Simulation summary

vdW-DF-C09 run on rhombohedral Cr₂GaN [R3m], no spin finished: average DOS within approximately ±0.4 eV of the Fermi level = 1.052 states/eV per atom
rev-vdW-DF2 run on trigonal PbSi₉C₂ [P3m1] finished: theoretical band-gap energy = 0.0 eV